Relaxed structures from a DFT study of cleavage through a sheet of Ca on Al sites in the (01-12) plane of Al2O3 (R-3c); corundum-type structure, 2.05 Ca per nm² or 1 per 2 primitive cells of the plane, neutral cell, cut between atomic planes 1.35 Å apart, with O outermost on both sides

They can include metastable forms, forms that only their symmetry keeps from distorting, and reference structures, such as a clean host or a free molecule. Many lattices were held, and may come from another functional. Learned potentials proposed many of the starting structures, and made any amorphous part.

A slab (24 Al and 36 O atoms), relaxed in r2SCAN with the first 20 atoms held:
60
Lattice="4.7554 -5.1259 0 4.7554 5.1259 0 0 0 21.6" pbc="T T F"
O 5.484 -0.995 9.728
O 1.649 1.568 9.728
O 6.405 1.568 9.728
O 5.484 4.131 9.728
Al 4.755 -2.787 10.085
Al 2.378 -0.224 10.085
Al 7.133 -0.224 10.085
Al 4.755 2.339 10.085
O 3.299 -1.67 10.793
O 3.834 0.893 10.793
O 8.59 0.893 10.793
O 3.299 3.456 10.793
Al 4.755 -0.554 11.501
Al 2.378 2.009 11.501
Al 7.133 2.009 11.501
Al 4.755 4.572 11.501
O 5.484 -2.346 11.858
O 1.649 0.217 11.858
O 6.405 0.217 11.858
O 5.484 2.78 11.858
O 3.991 -1.441 6.293
O 3.142 1.122 6.293
O 7.897 1.122 6.293
O 3.991 3.684 6.293
Al 4.618 -3.11 6.701
Al 2.515 -0.547 6.701
Al 7.27 -0.547 6.701
Al 4.618 2.016 6.701
O 6.203 -2.024 7.22
O 0.931 0.539 7.22
O 5.686 0.539 7.22
O 6.203 3.102 7.22
Al 4.773 -0.907 7.986
Al 2.36 1.656 7.986
Al 7.115 1.656 7.986
Al 4.773 4.219 7.986
O 4.022 -2.728 8.424
O 3.111 -0.165 8.424
O 7.867 -0.165 8.424
O 4.022 2.398 8.424
O 3.111 -3.175 13.162
O 4.022 -0.612 13.162
O 8.777 -0.612 13.162
O 3.111 1.951 13.162
Al 4.773 -2.433 13.6
Al 2.36 0.13 13.6
Al 7.115 0.13 13.6
Al 4.773 2.693 13.6
O 5.686 -3.879 14.366
O 1.447 -1.316 14.366
O 6.203 -1.316 14.366
O 5.686 1.247 14.366
Al 4.618 -0.23 14.885
Al 2.515 2.333 14.885
Al 7.27 2.333 14.885
Al 4.618 4.896 14.885
O 3.991 -1.899 15.293
O 3.142 0.664 15.293
O 7.897 0.664 15.293
O 3.991 3.227 15.293

A slab (23 Al, 1 Ca and 36 O atoms), relaxed in r2SCAN with the first 20 atoms held:
60
Lattice="4.7554 -5.1259 0 4.7554 5.1259 0 0 0 21.6" pbc="T T F"
O 5.484 -0.995 9.728
O 1.649 1.568 9.728
O 6.405 1.568 9.728
O 5.484 4.131 9.728
Al 4.755 -2.787 10.085
Al 2.378 -0.224 10.085
Al 7.133 -0.224 10.085
Al 4.755 2.339 10.085
O 3.299 -1.67 10.793
O 3.834 0.893 10.793
O 8.59 0.893 10.793
O 3.299 3.456 10.793
Al 4.755 -0.554 11.501
Al 2.378 2.009 11.501
Al 7.133 2.009 11.501
Al 4.755 4.572 11.501
O 5.484 -2.346 11.858
O 1.649 0.217 11.858
O 6.405 0.217 11.858
O 5.484 2.78 11.858
O 3.989 -1.443 6.289
O 3.144 1.12 6.289
O 7.899 1.12 6.289
O 3.99 3.683 6.289
Al 4.619 -3.111 6.703
Al 2.514 -0.548 6.702
Al 7.269 -0.548 6.704
Al 4.619 2.015 6.703
O 6.202 -2.025 7.218
O 0.931 0.537 7.217
O 5.687 0.537 7.218
O 6.202 3.1 7.217
Al 4.773 -0.907 7.99
Al 2.359 1.656 7.991
Al 7.114 1.657 7.991
Al 4.775 4.219 7.992
O 4.022 -2.727 8.421
O 3.112 -0.163 8.42
O 7.867 -0.164 8.421
O 4.021 2.4 8.42
O 3.142 -3.2 13.156
O 8.751 -0.652 13.172
O 3.997 -0.624 13.151
O 3.117 1.907 13.174
Al 4.833 -2.452 13.584
Al 7.121 0.129 13.571
Al 2.377 0.245 13.627
Al 4.675 2.692 13.623
O 5.638 -3.924 14.35
O 1.5 -1.284 14.313
O 6.142 -1.203 14.321
O 5.685 1.309 14.364
Al 4.687 -0.224 14.794
Al 7.237 2.368 14.82
Al 4.659 4.917 14.845
O 4.011 -1.953 15.322
O 7.906 0.67 15.302
O 3.224 0.498 15.39
O 4.173 3.319 15.433
Ca 2.258 2.431 15.763

A periodic cell of the crystal with a sheet of the guest (23 Al, 1 Ca and 36 O atoms), relaxed in r2SCAN with its height free:
60
Lattice="4.7554 -5.1259 0 4.7554 5.1259 0 -2.3777 -1.4917 10.5981" pbc="T T T"
O 4.069 -1.37 0.706
O 3.133 1.23 0.731
O 7.894 1.158 0.665
O 3.912 3.676 0.964
Al 4.766 -3.152 1.054
Al 2.435 -0.58 1.086
Al 7.091 -0.59 1.09
Al 4.778 1.968 1.072
O 0.92 0.499 1.743
O 6.193 -2.051 1.8
O 1.475 -2.048 1.756
O 5.688 0.515 1.79
Al 2.381 -3.485 2.519
Al -0.027 -0.924 2.54
Al 4.762 -0.934 2.516
Al 2.401 1.654 2.499
O 4.026 -2.715 2.853
O 3.108 -0.16 2.852
O 7.848 -0.11 2.906
O 4.047 2.368 2.93
O 0.725 -0.992 4.22
O 5.482 -1.001 4.217
O 1.646 1.56 4.198
O 6.406 1.583 4.223
Al 4.757 -2.794 4.572
Al 2.369 -0.219 4.574
Al 7.123 -0.213 4.592
Al 4.76 2.337 4.603
O 3.831 -4.227 5.31
O 3.295 -1.672 5.274
O 3.831 0.881 5.272
O 3.293 3.463 5.299
Al 2.376 -3.102 5.995
Al 4.741 -0.558 6.003
Al -0.008 -0.549 6.024
Al 2.38 2.006 5.999
O 5.473 -2.346 6.346
O 6.385 0.249 6.341
O 0.736 -2.329 6.362
O 1.637 0.231 6.351
O 3.172 1.882 7.648
O 3.087 -3.212 7.726
O -0.764 -0.674 7.737
O 3.94 -0.668 7.681
Al 2.364 -4.939 8.047
Al 0.021 -2.417 8.076
Al 4.727 -2.432 8.058
Al 2.364 0.21 8.099
O 6.024 -1.131 8.609
O 0.839 1.199 8.728
O 0.922 -3.833 8.835
O 1.525 -1.301 8.772
Al 2.371 -2.754 9.563
Al 0.039 -0.183 9.577
Al 4.746 -0.182 9.553
Ca 2.361 2.592 9.691
O 3.093 -4.604 9.909
O 4.058 -2.042 9.916
O -0.413 -1.932 9.932
O 3.113 0.461 9.944

A periodic cell of the crystal with a sheet of the guest (23 Al, 1 Ca and 36 O atoms, net moment 1 μB), relaxed in r2SCAN with its height free:
60
Lattice="4.7554 -5.1259 0 4.7554 5.1259 0 -2.3777 -1.4917 10.6109" pbc="T T T"
O 4.07 -1.372 0.707
O 3.132 1.226 0.726
O 7.909 1.158 0.675
O 3.922 3.687 0.946
Al 4.782 -3.149 1.061
Al 2.426 -0.579 1.071
Al 7.095 -0.606 1.094
Al 4.767 1.988 1.062
O 1.48 -2.051 1.753
O 6.196 -2.057 1.798
O 0.924 0.5 1.75
O 5.692 0.519 1.78
Al 2.378 -3.485 2.522
Al -0.025 -0.933 2.534
Al 4.76 -0.93 2.508
Al 2.412 1.645 2.499
O 4.028 -2.717 2.858
O 3.111 -0.163 2.851
O 7.85 -0.112 2.902
O 4.051 2.371 2.929
O 0.729 -0.998 4.224
O 5.495 -1.007 4.21
O 1.654 1.549 4.201
O 6.41 1.581 4.227
Al 4.767 -2.817 4.567
Al 2.37 -0.221 4.57
Al 7.144 -0.22 4.588
Al 4.755 2.333 4.598
O 3.837 -4.238 5.313
O 3.302 -1.675 5.277
O 3.838 0.871 5.269
O 3.296 3.455 5.301
Al 4.771 -0.569 5.945
Al 2.366 -3.102 5.985
Al -0.004 -0.565 6.037
Al 2.396 1.994 6.006
O 5.481 -2.362 6.342
O 6.388 0.247 6.337
O 0.73 -2.333 6.374
O 1.652 0.219 6.37
O 3.961 -0.706 7.631
O 3.073 -3.205 7.719
O -0.789 -0.676 7.746
O 3.163 1.882 7.663
Al 2.359 -4.901 8.044
Al 4.704 -2.48 8.046
Al 0.006 -2.415 8.1
Al 2.344 0.252 8.144
O 5.917 -1.079 8.566
O 0.825 1.209 8.748
O 1.533 -1.276 8.775
O 0.921 -3.826 8.852
Al 2.357 -2.725 9.582
Al 0.037 -0.199 9.584
Al 4.741 -0.132 9.656
Ca 2.327 2.667 9.684
O 3.074 -4.62 9.907
O 4.051 -2.023 9.923
O -0.43 -1.94 9.941
O 3.108 0.5 9.941

A slab (23 Al, 1 Ca and 36 O atoms, net moment 1 μB), relaxed in r2SCAN with the first 20 atoms held:
60
Lattice="4.7554 -5.1259 0 4.7554 5.1259 0 0 0 21.6" pbc="T T F"
O 5.484 -0.995 9.728
O 1.649 1.568 9.728
O 6.405 1.568 9.728
O 5.484 4.131 9.728
Al 4.755 -2.787 10.085
Al 2.378 -0.224 10.085
Al 7.133 -0.224 10.085
Al 4.755 2.339 10.085
O 3.299 -1.67 10.793
O 3.834 0.893 10.793
O 8.59 0.893 10.793
O 3.299 3.456 10.793
Al 4.755 -0.554 11.501
Al 2.378 2.009 11.501
Al 7.133 2.009 11.501
Al 4.755 4.572 11.501
O 5.484 -2.346 11.858
O 1.649 0.217 11.858
O 6.405 0.217 11.858
O 5.484 2.78 11.858
O 3.991 -1.442 6.293
O 3.142 1.122 6.292
O 7.897 1.121 6.294
O 3.991 3.685 6.293
Al 4.618 -3.11 6.701
Al 2.515 -0.547 6.7
Al 7.271 -0.547 6.701
Al 4.618 2.016 6.701
O 6.202 -2.024 7.22
O 0.931 0.539 7.219
O 5.686 0.539 7.22
O 6.203 3.102 7.219
Al 4.772 -0.907 7.985
Al 2.36 1.656 7.986
Al 7.115 1.656 7.987
Al 4.774 4.219 7.987
O 4.022 -2.728 8.424
O 3.111 -0.165 8.423
O 7.867 -0.165 8.424
O 4.022 2.398 8.423
O 3.147 -3.19 13.161
O 3.995 -0.632 13.151
O 8.751 -0.649 13.175
O 3.108 1.886 13.202
Al 4.835 -2.462 13.563
Al 7.131 0.135 13.569
Al 2.354 0.22 13.598
Al 4.668 2.702 13.636
O 1.507 -1.276 14.314
O 6.143 -1.218 14.304
O 5.679 1.304 14.345
O 5.624 -3.924 14.379
Al 4.723 -0.215 14.756
Al 7.229 2.366 14.826
Al 4.629 4.906 14.874
O 7.879 0.687 15.307
O 3.98 -1.886 15.377
O 3.245 0.438 15.425
O 4.174 3.289 15.427
Ca 7.025 -2.67 15.745
